Simulation summary

Q: What does HSE06 on r²SCAN geometries give for an O vacancy holding one H (charge 0; with one electron trapped on metals) in amorphous oxide of In and Zn in the atomic ratio 1:1 (remark: not checked against measurements; a learned potential made the glass; such forms are almost never the stable ones; some sites may ionize in a larger cell; some sites have a separate and much higher structure than the next lower charge's)?
A: The standard deviation of the full EPR spectrum due to In, Ga and H hyperfine coupling, averaged over 6 sites is 311.0 mT, the total In, Ga and H hyperfine broadening of the ESR signal (1σ), lowest of 6 sites is 5.1 mT, the maximum standard deviation of the full EPR spectrum due to In, Ga and H hyperfine coupling among 6 sites is 769.5 mT and the standard deviation (1σ) across 6 sites of the overall rms ESR linewidth from In, Ga and H hyperfine coupling is 252.1 mT.

Task: estimate the HSE06 on r²SCAN geometries result for an O vacancy (charge +1; the missing O was bonded to 3 Ga; nearest metals Ga at 1.5 Å, Ga at 1.7 Å, Ga at 3.0 Å, Ga at 3.2 Å and Ga at 3.6 Å) in amorphous oxide of Ga and Zn in the atomic ratio 5:1 (remark: not checked against measurements; a learned potential made the glass; this form is never the stable one in HSE06).
Answer: root-mean-square width of the entire electron spin resonance spectrum arising from indium, gallium and hydrogen hyperfine interactions 52.6 mT, root-mean-square width of the entire electron spin resonance spectrum arising from indium, gallium and hydrogen hyperfine interactions (neglecting the nucleus that broadens it most) 30.6 mT and spin participation ratio (as a fraction of a cell of about 170 atoms) 0.042

Q: What does r²SCAN give for an O vacancy with one H 2.3 Å away (charge 0; as H on metal; the missing O was bonded to 1 Ga and 2 Zn; the metals nearest to the vacant site are Ga at 1.6 Å, Zn at 2.0 Å, Zn at 2.7 Å, Ga at 3.0 Å and Ga at 3.7 Å) in reduced-density amorphous InGaZnO4 (ρ = 5.53 g cm⁻³) (remark: not checked against measurements; a learned potential made the glass; the structure isn't a minimum in HSE06; it may ionize in a larger cell; this form is never the stable one in HSE06)?
A: The root-mean-square width of the entire electron spin resonance spectrum arising from indium, gallium and hydrogen hyperfine interactions is 95.5 mT, the root-mean-square width of the entire electron spin resonance spectrum arising from indium, gallium and hydrogen hyperfine interactions (neglecting the nucleus that broadens it most) is 9.4 mT and the spin participation ratio (as a fraction of a cell of about 170 atoms) is 0.037.

Q: What does LAK on r²SCAN geometries give for an O vacancy holding one H (charge 0; as H on metal; the missing O was bonded to 2 In and 1 Zn; nearest metals In at 2.1 Å, In at 2.2 Å, Zn at 2.8 Å, In at 3.5 Å and Zn at 3.7 Å) in amorphous oxide of In and Zn in the atomic ratio 2:1 (remark: not checked against measurements; a learned potential made the glass; it may ionize in a larger cell; this form is never the stable one in HSE06)?
A: The root-mean-square width of the entire electron spin resonance spectrum arising from indium, gallium and hydrogen hyperfine interactions is 525.7 mT, the root-mean-square width of the entire electron spin resonance spectrum arising from indium, gallium and hydrogen hyperfine interactions (neglecting the nucleus that broadens it most) is 21.6 mT and the spin participation ratio (as a fraction of a cell of about 170 atoms) is 0.031.

Q: What does r²SCAN give for an O vacancy holding one H (charge 0; as H on metal; the missing O was bonded to 2 Ga and 1 Zn; nearest metals Ga at 1.8 Å, Ga at 1.8 Å, Ga at 3.5 Å, Zn at 3.6 Å and Zn at 3.6 Å) in amorphous oxide of Ga and Zn in the atomic ratio 1:1 (remark: not checked against measurements; a learned potential made the glass; this form is never the stable one in HSE06)?
A: The root-mean-square width of the entire electron spin resonance spectrum arising from indium, gallium and hydrogen hyperfine interactions is 170.2 mT, the root-mean-square width of the entire electron spin resonance spectrum arising from indium, gallium and hydrogen hyperfine interactions (neglecting the nucleus that broadens it most) is 7.6 mT and the spin participation ratio (as a fraction of a cell of about 160 atoms) is 0.024.

Q: What does LAK on r²SCAN geometries give for an O vacancy (charge +1; the missing O was bonded to 2 In and 1 Ga; nearest metals Ga at 1.8 Å, In at 2.1 Å, In at 2.3 Å, In at 3.2 Å and Ga at 3.3 Å) in amorphous oxide of In and Ga in the atomic ratio 2:1 (remark: not checked against measurements; a learned potential made the glass; the structure isn't a minimum in HSE06; it may ionize in a larger cell; this form is never the stable one in HSE06)?
A: The root-mean-square width of the entire electron spin resonance spectrum arising from indium, gallium and hydrogen hyperfine interactions is 96.3 mT, the root-mean-square width of the entire electron spin resonance spectrum arising from indium, gallium and hydrogen hyperfine interactions (neglecting the nucleus that broadens it most) is 70.6 mT and the spin participation ratio (as a fraction of a cell of about 180 atoms) is 0.061.

Q: What does LAK on r²SCAN geometries give for an O vacancy holding one H (charge 0; as H on metal; the missing O was bonded to 4 Zn; nearest metals Zn at 1.9 Å, Zn at 2.0 Å, Zn at 2.1 Å, Zn at 2.4 Å and Zn at 3.6 Å) in amorphous oxide of Ga and Zn in the atomic ratio 1:5 (remark: not checked against measurements; a learned potential made the glass; this form is never the stable one in HSE06)?
A: The root-mean-square width of the entire electron spin resonance spectrum arising from indium, gallium and hydrogen hyperfine interactions is 1.5 mT, the root-mean-square width of the entire electron spin resonance spectrum arising from indium, gallium and hydrogen hyperfine interactions (neglecting the nucleus that broadens it most) is 0.4 mT and the spin participation ratio (as a fraction of a cell of about 150 atoms) is 0.050.